First-principles data

At the LAK on r²SCAN geometries level, an O atom (bonded to 2 In and 2 Zn; 2.71 Å from the defect) at interstitial H (charge -1; as H on metal; nearest metals Ga at 1.6 Å, In at 2.5 Å, In at 2.5 Å, Zn at 2.6 Å and Ga at 2.6 Å) in a-InGaZnO4 at a low density of 5.53 g/cm³ (remark: such values missed their lab check; a learned potential made the glass; usually not the lowest form at this charge) shows a ¹⁷O NMR quadrupolar coupling parameter C_Q of -1.53 MHz.

At the LAK on r²SCAN geometries level, an O atom (bonded to 1 In, 1 Ga and 2 Zn; 2.81 Å from the defect) at an O vacancy holding one H (charge +1; as H on metal; the missing O was bonded to 1 In and 2 Zn; nearest metals Zn at 1.8 Å, In at 2.0 Å, Zn at 3.0 Å, Zn at 3.1 Å and Ga at 3.1 Å) in amorphous oxide with a metal composition of In:Ga:Zn = 1:1:4 (remark: such values missed their lab check; a learned potential made the glass) shows a ¹⁷O NMR quadrupolar coupling parameter C_Q of 2.75 MHz.

At the HSE06 on r²SCAN geometries level, an O atom (bonded to 3 In and 1 Zn; 3.77 Å from the defect) at interstitial H (charge -1; as H on metal; nearest metals Zn at 1.7 Å, Zn at 1.8 Å, Zn at 2.7 Å, Zn at 3.1 Å and Zn at 3.2 Å) in amorphous oxide with a metal composition of In:Ga:Zn = 5:1:6 (remark: such values missed their lab check; a learned potential made the glass; usually not the lowest form at this charge; the sign means little, as η is near 1) shows a ¹⁷O NMR quadrupolar coupling parameter C_Q of 1.70 MHz.

According to LAK on r²SCAN geometries, an O atom (bonded to 3 Ga; to 2 In and 2 Ga without the defect; 2.80 Å from the defect) at interstitial H (charge -1; as a hydroxyl; nearest metals Ga at 2.5 Å, In at 2.6 Å, Ga at 2.7 Å, In at 2.7 Å and In at 3.5 Å) in amorphous indium gallium oxide with an atomic In:Ga ratio of 1:2 (remark: such values missed their lab check; a learned potential made the glass; metals trap two of the electrons, and in HSE06 such forms are almost never as stable as charge +1; includes a lasting rearrangement of the glass) has a ¹⁷O NMR quadrupolar coupling parameter C_Q of 4.64 MHz.

At the DFT-r2SCAN level, an O atom (bonded to 2 In and 2 Zn; 3.52 Å from the defect) at interstitial H (charge -1; as a hydroxyl; nearest metals Zn at 2.5 Å, In at 2.6 Å, In at 2.7 Å, Zn at 2.8 Å and In at 2.8 Å) in amorphous indium zinc oxide with an atomic In:Zn ratio of 1:1 (remark: such values missed their lab check; a learned potential made the glass; it may ionize in a larger cell; metals trap two of the electrons, and in HSE06 such forms are almost never as stable as charge +1; includes a lasting rearrangement of the glass; the sign means little, as η is near 1) shows a ¹⁷O NMR quadrupolar coupling parameter C_Q of 2.87 MHz and a ηQ of 0.96.

According to DFT-r2SCAN, an O atom (bonded to 2 In and 2 Zn; 3.61 Å from the defect) at interstitial H (charge -1; as a hydroxyl; nearest metals Zn at 2.5 Å, Ga at 2.5 Å, In at 2.8 Å, Zn at 2.8 Å and In at 3.0 Å) in amorphous oxide with a metal composition of In:Ga:Zn = 2:2:1 (remark: such values missed their lab check; a learned potential made the glass; metals trap two of the electrons, and in HSE06 such forms are almost never as stable as charge +1) has a ¹⁷O NMR quadrupolar coupling parameter C_Q of 1.83 MHz and a ηQ of 0.17.

According to DFT-r2SCAN, an O atom (bonded to 4 In; 3.98 Å from the defect) at an O vacancy holding two H (charge +2; as one H on metal and a hydroxyl; the missing O was bonded to 3 In and 1 Zn; nearest metals In at 2.0 Å, In at 2.5 Å, In at 2.6 Å, Zn at 2.6 Å and In at 3.6 Å) in amorphous In-Ga-Zn oxide (In:Ga:Zn = 5:1:3) (remark: such values missed their lab check; a learned potential made the glass) has a ¹⁷O NMR quadrupolar coupling parameter C_Q of -2.19 MHz and a ηQ of 0.19.

At the LAK on r²SCAN geometries level, an O atom (of a hydroxyl; neighbours Ga at 1.89 Å (which has 4 O), In at 2.22 Å (6 O); H at 0.966 Å; 0.97 Å from the defect) at interstitial H (charge +1; as a hydroxyl; nearest metals Ga at 2.5 Å, In at 2.7 Å, In at 3.0 Å, In at 3.3 Å and Zn at 3.5 Å) in amorphous oxide with a metal composition of In:Ga:Zn = 2:1:1 (remark: such values missed their lab check; a learned potential made the glass; the sign means little, as η is near 1) shows a ¹⁷O NMR quadrupolar coupling parameter C_Q of -6.42 MHz and a ηQ of 0.91.

At the LAK on r²SCAN geometries level, an O atom (bonded to 3 Ga at 1.79 to 1.94 Å) in non-crystalline Ga2O3 (undefected host, quenched structure no. 1) (remark: such values missed their lab check; a learned potential made the glass) shows a ¹⁷O NMR quadrupolar coupling parameter C_Q of 4.60 MHz.

According to LAK on r²SCAN geometries, an O atom (bonded to 1 In, 1 Ga and 2 Zn at 1.84 to 2.41 Å) in amorphous In-Ga-Zn oxide (In:Ga:Zn = 4:2:3) (defect-free, quenched sample 1) (remark: such values missed their lab check; a learned potential made the glass; the sign means little, as η is near 1) has a ¹⁷O NMR quadrupolar coupling parameter C_Q of -2.77 MHz.

At the LAK on r²SCAN geometries level, an O atom (bonded to 3 In at 2.04 to 2.15 Å) in amorphous oxide with a metal composition of In:Ga:Zn = 10:1:1 (undefected host, quenched structure no. 1) (remark: such values missed their lab check; a learned potential made the glass) shows a ¹⁷O NMR quadrupolar coupling parameter C_Q of 4.17 MHz.

At the HSE06 on r²SCAN geometries level, an O atom (bonded to 1 In and 3 Zn; 3.04 Å from the defect) at an O vacancy holding two H (charge +2; as one H on metal and a hydroxyl; the missing O was bonded to 2 In and 2 Zn; nearest metals Zn at 1.8 Å, In at 2.1 Å, In at 2.4 Å, Zn at 3.0 Å and Ga at 3.4 Å) in amorphous In-Ga-Zn oxide (In:Ga:Zn = 1:1:2) (remark: such values missed their lab check; a learned potential made the glass; the sign means little, as η is near 1) shows a ¹⁷O NMR quadrupolar coupling parameter C_Q of -1.44 MHz.

At the DFT-r2SCAN level, an O atom (bonded to 2 Ga and 1 Zn; 2.88 Å from the defect) at an O vacancy holding two H (charge +2; as one H on metal and a hydroxyl; the missing O was bonded to 1 In, 1 Ga and 1 Zn; nearest metals Ga at 2.1 Å, Zn at 2.5 Å, In at 2.7 Å, Zn at 3.3 Å and Ga at 3.5 Å) in amorphous oxide with a metal composition of In:Ga:Zn = 1:3:6 (remark: such values missed their lab check; a learned potential made the glass) shows a ¹⁷O NMR quadrupolar coupling parameter C_Q of 5.08 MHz and a ηQ of 0.53.